First-principles data

Calculations on the reaction SiMe3(NEt2) → SiMe3* + NEt2* (SiMe3(NEt2) = (diethylamino)trimethylsilane) on OH-terminated amorphous HfO2 (6.7 OH nm⁻²) (1.19 nm² surface unit cell) with r2SCAN+rVV10 (remark: one patch of a glass that a learned potential made) yield a net Bader charge of the reacting Hf atom at the TS of 2.73 e, a net Bader charge of the reacting O atom at the TS of -1.43 e, a net Bader charge of the reacting Si atom at the TS of 2.96 e and a net Bader charge of the reacting N atom at the TS of -1.23 e.